{"compound": "diindium pentatelluride", "space_group": "I4/m", "system": "ε = +2.25% along [001], all other strain components zero", "method": "GGA-PBEsol", "mean distance to the nearest neighbour [Å]": 2.864, "shortest distance from In to its first shell of neighbours [Å]": 2.839, "longest distance from In to its first shell of neighbours [Å]": 2.839}
{"compound": "BiTaK2O6", "space_group": "P4mm", "system": "in the K2TaNbO6 lattice", "method": "GGA-PBE", "mean distance to the nearest neighbour [Å]": 2.162, "mean distance from the Bi site to its 6 nearest neighbours [Å]": 2.050}